First-principles data

PBEsol+D3 gives the (100) surface of La2SnO5 (Pbam) (9.8 Å film) a surface energy γ of 1.22 J m⁻².